{"formula": "the reaction TiBr4* + Si* → TiBr3* + SiBr* on Si/Ti-terminated C54-TiSi2(131) (axes a < b < c)", "xc": "harmonic transition-state theory on r²SCAN+rVV10//rev-vdW-DF2", "remark": "the same calculation in rev-vdW-DF2 missed its lab check on barriers", "200 °C forward rate constant per site at unit coverages, log10(k/s⁻¹)": 1.1, "300 °C forward rate constant per site at unit coverages, log10(k/s⁻¹)": 3.2, "400 °C forward rate constant per site at unit coverages, log10(k/s⁻¹)": 4.6, "log10 k_b (s⁻¹ per site, unit coverages) at 300 °C": 8.4}
{"formula": "the reaction Al(CH3CH(CH2)CH3)(N(CH3)2)* → Al(CH3CH(CH2)CH3)* + N(CH3)2* on Al-terminated Al3Ti(110)", "xc": "rev-vdW-DF2", "remark": "this method puts whole depositions too far uphill", "reaction energy for separately adsorbed reactants and products [eV]": 0.25}
{"formula": "(101) face of alpha-cristobalite SiO2 carrying 4.9 hydroxyls per square nanometre as single silanols", "case": "surface O atom (bonded to Si; accepting an H bond from N, accepting 2 H bonds from O; level with the adsorbate-free surface's top heavy atom) beside reacted N,N'-diisopropyl-N'',N''-dimethylguanidine (turned into C9H22N3 (with H from the slab, with no bond to the surface)), at a coverage of 0.61/nm²", "xc": "HSE06 ΔSCF on r²SCAN+rVV10 geometries", "remark": "its lab check passed, but had no case like this; other products may be lower", "O 1s core-electron binding energy (CEBE) from the adsorbate-free substrate's vacuum level on a scale anchored to one measured line [eV]": 535.35, "O 1s chemical shift referenced to the substrate's own O 1s line [eV]": -2.61}
{"formula": "W (110), bare", "case": "reaction Ru(EtCp)2 → Ru(EtCp)* + EtCp* (Ru(EtCp)2 = bis(ethylcyclopentadienyl)ruthenium) at a full inhibitor layer of 3-hexyne (bound by hexyne → C6H9* + ½ H2; 3.4 per nm²), in-plane cell area 1.48 nm², pressure of the gas 10 Pa", "xc": "transition-state theory on r²SCAN+rVV10", "remark": "not checked against measurements; from a constrained structure, not a true saddle; its electronic state is in doubt; the final products' energy is unknown; with estimated vibrations", "lg(r_net / s⁻¹) per site, competing pathways excluded, T = 150 °C": -99.4, "lg(r_net / s⁻¹) per site, competing pathways excluded, T = 250 °C": -80.8, "lg(r_net / s⁻¹) per site, competing pathways excluded, T = 350 °C": -68.1}
{"formula": "Pt(111) with a terrace Cl coverage of 0.9 nm⁻²", "case": "etch step *PtCl3 + *Cl → PtCl4(g) (the Pt is an adatom, and takes Cl from the terrace), cell area 1.07 nm²", "xc": "RPBE//r²SCAN+rVV10", "remark": "not checked against measurements; its electronic state is in doubt; the open-shell product is less sure", "ΔE to the separated products [eV]": 2.34, "E_des of the gaseous product [eV]": 2.07, "desorption energy of the gaseous product relative to its most stable adsorbed state found [eV]": 2.14}
{"formula": "amorphous InGaZnO4", "case": "Ga atom (neighbours O at 1.92, 1.95, 1.98, 2.00 and 2.03 Å; H at 1.83 Å; nearest metal Zn at 2.85 Å; 1.83 Å from the defect) at interstitial H (charge -1; as H on metal; nearest metals Ga at 1.8 Å, In at 1.9 Å, Ga at 2.7 Å, Zn at 3.0 Å and In at 3.1 Å)", "xc": "r2SCAN", "remark": "not checked against measurements; a learned potential made the glass; usually not the lowest form at this charge; without the cell's charged background, about 0.2 eV higher per unit of positive charge; with the core hole its sign may differ", "initial-state ΔBE(Ga 1s) vs. the Ga mean in the defect-free film [eV]": -0.31, "defect-induced initial-state shift in the Ga 1s binding energy of the same atom [eV]": -0.35}
{"formula": "the reaction AlFI2* → AlFI* + I* on Al/Ni-terminated NiAl(110)", "xc": "harmonic transition-state theory on RPBE//rev-vdW-DF2", "log10 k_b (s⁻¹ per site, unit coverages) at 300 °C": 10.3, "log10 of the reactive uptake coefficient per gas-surface collision at T = 300 °C": 0.0}
{"formula": "gas-phase reaction Co(vtms)(CO)2(NO) → Co(vtms)(CO)(NO) + CO", "case": "vtms: vinyltrimethylsilane", "xc": "a collision-limit estimate on r²SCAN-D4//PBE0-D3(BJ)", "remark": "not checked against measurements; the functionals disagree widely; the program warned about an electronic state", "upper limit of log10 k∞ (k∞ in s⁻¹) at 200 °C": 2.3, "upper limit of log10 k∞ (k∞ in s⁻¹) at 300 °C": 5.1, "upper limit of log10 k∞ (k∞ in s⁻¹) at 400 °C": 7.0}
{"formula": "Si–Si bond rupture in aqueous medium with OH⁻ as the etching species (silicon represented by the cluster Si(OH)3–SiH3)", "case": "with 3 extra explicit water molecules and 1 M etchant, via an associative route", "xc": "r²SCAN-D4/SMD//B3LYP-D4", "remark": "this method missed its lab check; the change with temperature is unreliable", "per-bond log10 TST rate (rate in s⁻¹) for 1 M etchant at T = 80 °C": 5.4}
{"formula": "reaction AsF2Br⁺(g) → AsFBr(g) + F⁺(g)", "xc": "ωB97M-V//ωB97X-D3(BJ)", "remark": "not checked against measurements", "0 K dissociation energy [eV]": 11.06}
{"formula": "Si(111), with one OH on each top Si atom", "xc": "HSE06 ΔSCF on r²SCAN+rVV10 geometries", "remark": "an idealized termination", "Si 2p3/2 binding energy (interior line, about 5 Å deep, referenced to the vacuum level, calibrated to one measured line) [eV]": 103.79}
{"formula": "an O vacancy with added 2 H near the interface of amorphous Al2O3 on amorphous InGa3Zn2O8", "case": "0.3 Å into the amorphous InGa3Zn2O8 from interface 1", "xc": "r2SCAN", "remark": "one site in one model; one charge is only metastable; the same calculation in HSE06 missed its lab check", "(+2/+1) charge transition level above the a-InGa3Zn2O8 VBM [eV]": 4.08}
{"formula": "gas-phase formation of GeH3I and H2 from GeH4 and HI by protonolysis", "xc": "ωB97X-D3(BJ)", "length of the reacting Ge–H bond in the first reactant [Å]": 1.53, "BO_Mayer(Ge–H) of the reacting bond in reactant 1": 0.96, "Hirshfeld charge q_Ge in reactant 1 [e]": 0.24, "r(H-I) for the reacting bond of reactant 2 [Å]": 1.61, "second-reactant Mayer bond order for the H–I bond that undergoes reaction": 0.99}
{"formula": "PSG with a 1:8 P:Si atomic ratio (modeled as Si32P4O74)", "case": "reaction Si-O + HCl → Si-Cl + H-O of one molecule with one Si-O bond, attack on Si bonded to 4 O, cleaving one typical 1.63 Å bond to O that bridges 2 Si at 156°", "xc": "PBE0-D3(BJ) on r²SCAN+rVV10 geometries", "remark": "the glass is a bond-switching model", "computed E_LUMO − E_HOMO at Γ for the starting cell without the molecule [eV]": 7.85, "computed band gap E_g of the simulation cell (Γ point, pre-reactive complex) [eV]": 7.85, "computed product-state energy gap of the cell at the Gamma point [eV]": 7.83}
{"formula": "the Si-terminated fluorite CoSi2(111) / 8.2 F atoms per nm² / Si-terminated fluorite CoSi2(111) junction", "case": "listed from the bottom up, close-packed rows parallel, the two leads aligned", "xc": "PBEsol + Landauer transport", "remark": "the same calculation in r2SCAN missed its lab check on sharp joins of pure metals; an idealized interface; a lower structure may exist", "specific resistance [fΩ m²]": 5.47, "average electron reflection coefficient [%]": 82.1, "conductance per area from the Landauer formula [×10¹⁵ S/m²]": 0.1500}
{"formula": "polar Pca2₁ Hf0.5Zr0.5O2 containing Mg on 3.12% of cation sites together with compensating O-site vacancies on 1.56% of O sites", "case": "(111) layer under equibiaxial strain of -1%, one Zr16Hf15MgO63 special quasi-random cell, domain-wall-free polarization reversal through the tetragonal phase", "xc": "HSE06 on r²SCAN+rVV10 geometries", "computed bandgap energy (at the transition state) [eV]": 5.57}
{"formula": "reaction GaH(AsH3)(g) + e⁻ → Ga(AsH3)⁺(g) + H(g) + 2e⁻", "xc": "B2GP-PLYP-D3(BJ)//ωB97X-D3(BJ)", "remark": "not checked against measurements", "thermochemical onset at 0 K [eV]": 8.07}
{"formula": "bare (-111) surface of the monoclinic polymorph of HfO2", "case": "ordered monolayer of the sulfonic acid C12H26O3S (R-SO3H → RSO3* + H*, R = dodecyl, H* on a surface anion), surface density 2.29 molecules per nm², 1 in each cell", "xc": "BEEF-vdW on rev-vdW-DF2 geometries", "remark": "not checked against measurements", "reaction energy per molecule relative to the uncoated surface and gas-phase molecules (negative = favorable) [eV]": -3.44}
{"formula": "ZnO (hexagonal, P63mc) with 2.78% Sb occupancy on the Zn site (1.2×10²¹ cm⁻³)", "case": "regular array of uncharged dopant atoms, r2SCAN-optimized cell of the undoped host, site point group 3m, spin-orbit effects omitted", "xc": "HSE06 on r²SCAN geometries", "remark": "not checked against measurements; another form is close in energy, and other methods may prefer it; one dopant per cell can't show mixed charge states", "number of free electrons per dopant atom": 1}
{"formula": "gas-phase reaction Nb(N(CH3)2)5 → Nb(N(CH3)2)4 + N(CH3)2", "xc": "a collision-limit estimate on PBE0-D3(BJ) with Lindemann falloff", "remark": "not checked against measurements", "upper bound on the rate constant as log10(k/s⁻¹), 300 °C, 100 Pa N2": 2.5}
{"formula": "AlHI2(a) → AlHI(a) + I(a) on CoAl(110)-Al/Co", "xc": "optB88-vdW//rev-vdW-DF2", "remark": "the same calculation in rev-vdW-DF2 missed its lab check; an adsorbate has partly split; the barrier may be too low, as DFT didn't follow the whole path", "activation energy from the adsorbed reactant [eV]": 0.15}
{"formula": "AlFI(a) → AlF(a) + I(a) on RhAl(110)-Al/Rh", "xc": "harmonic transition-state theory on rev-vdW-DF2", "remark": "this method missed its lab check on barriers; a pose with a barely broken bond is lower; DFT didn't follow the whole path", "log10 of the forward rate constant in s⁻¹ at 200 °C": 12.1, "log10 of the forward rate constant in s⁻¹ at 300 °C": 12.1, "log10 of the forward rate constant in s⁻¹ at 400 °C": 12.1}
{"formula": "the gas-phase dissociation ZrCl4⁻ → ZrCl3⁻ + Cl", "xc": "ωB97M-V//ωB97X-D3(BJ)", "remark": "not checked against measurements; a ground state's spin is unsure", "0 K dissociation energy [eV]": 5.13}
{"formula": "amorphous In-Ga-Zn oxide (In:Ga:Zn = 2:1:1)", "case": "O atom (bonded to 2 In and 1 Ga; 2.94 Å from the defect) at interstitial H (charge -1; as a hydroxyl; nearest metals Ga at 2.4 Å, In at 2.5 Å, In at 2.6 Å, Zn at 2.7 Å and In at 3.0 Å)", "xc": "r2SCAN", "remark": "such values missed their lab check; a learned potential made the glass; it may ionize in a larger cell; metals trap two of the electrons, and in HSE06 such forms are almost never as stable as charge +1", "¹⁷O quadrupole coupling C_Q (eQV_zz/h) [MHz]": 4.81, "η (EFG)": 0.11}
{"formula": "bare Ru(0001) versus amorphous SiO2 with 4.1 OH per nm²", "case": "initial uptake of RuO4 after the inhibitor 2,2,6,6-tetramethyl-3,5-heptanedione (enol) (100 Pa; a layer with a one-molecule gap in each cell wherever it stays), precursor at 10 Pa", "xc": "transition-state theory on r²SCAN+rVV10 (no better than guessing on published processes)", "remark": "this method missed its lab check on sticking probabilities; first steps on ideal surfaces, not a film's selectivity; one patch of a glass that a learned potential made; the slab has a lower form; this approach missed its lab check on selectivity; uptake on Ru(0001) is rough; uptake on SiO2 is rough", "log10 of the uptake rate ratio of Ru(0001) to SiO2 at 250 °C": 3.0}
{"formula": "thermal ALD of Ni2Si on Ni-terminated δ-Ni2Si(100) (axes b < a < c) from Ni(Me-amd)2, then Si3H8", "case": "doses: 10 Pa for 2 s then 100 Pa for 10 s, with 5 s purges, Me-amd: N,N'-dimethylacetamidinate", "xc": "a mean-field microkinetic model on r²SCAN+rVV10//rev-vdW-DF2 (worse than guessing on published processes)", "remark": "this model missed its lab check; growth from the precursor alone may be false; the precursor already loosens a ligand as it lands; the model has no sink for the precursor's carbon, so any that stays limits growth; saturation is unsure, as dense layers rebuild the surface; unlimited, CVD-like growth from an endless supply of gas, off the film's composition, with solid C favoured", "net Ni GPC at 400 °C [atoms/nm²]": 130000, "net Si GPC at 400 °C [atoms/nm²]": 270000}
{"formula": "periodic bulk crystal of MgCl2", "sg": "R-3m", "case": "etch reaction MgCl2(s) + 2 HCOOH(g) → Mg(HCOO)2(g) + 2 HCl(g)", "xc": "HSE06-D3(BJ)//r²SCAN+rVV10", "remark": "only r2SCAN+rVV10 has a lab check's verdict", "overall ΔE per removed atom [eV]": 2.41}
{"formula": "bare monoclinic WO3(001)", "case": "ordered monolayer of the phosphonic acid C12H24F3O3P (R-PO(OH)2 → RPO3H* + H*, R = 12,12,12-trifluorododecyl, H* on a surface anion), 3.69 molecules per nm², 2 per cell", "xc": "optB88-vdW on rev-vdW-DF2 geometries", "remark": "this kind of calculation missed its lab check; such changes were mostly too negative; protons moved, so the layer isn't quite the equation's product", "work function shift ΔΦ on coating (vacuum-level step, excluding band bending) [eV]": -0.75}
{"formula": "monoclinic Al7BN8", "sg": "Cm", "case": "vanadium-for-Al substitution, ordered-alloy cell, site 4b, N coordination number 4, mean interatomic distance to these N atoms 1.90 Å", "xc": "r²SCAN with HSE06 band edges", "remark": "less sure for a partly filled d or f shell; a charge may not be stable; the carriers may be the host's own; the host's gap may be too narrow; this method missed its lab check", "(−/2−) charge transition level above the VBM [eV]": 4.82, "(−/2−) charge transition level below the CBM [eV]": 0.26}
{"formula": "lanthanum- and gallium-doped Pca2_1 Hf0.5Zr0.5O2 with the two dopants on 6.25% and 6.25% of the cation sites respectively and 3.12% of the O sites vacant for charge compensation", "case": "cell and ions relaxed to zero stress, single Hf14Zr14La2Ga2O62 SQS cell", "xc": "r²SCAN+rVV10", "mean Born dynamical charge of La [e]": 4.25, "mean Born dynamical charge of Hf [e]": 5.17, "mean Born dynamical charge of Zr [e]": 5.29, "mean Born dynamical charge of Ga [e]": 3.49, "mean Born dynamical charge of O [e]": -2.61}
{"formula": "surface decomposition of PH3* to PH2* + H* on the Al termination of RuAl(100)", "xc": "r²SCAN+rVV10//rev-vdW-DF2", "remark": "not checked against measurements", "reaction energy for separately adsorbed reactants and products [eV]": -0.29}
{"formula": "elementary step CH3C(CH)CH* → CH3CCH* + CH* on IrAl(110) with mixed Al/Ir termination", "xc": "optB88-vdW//rev-vdW-DF2", "remark": "the same calculation in rev-vdW-DF2 missed its lab check", "activation energy from the adsorbed reactant [eV]": 1.38}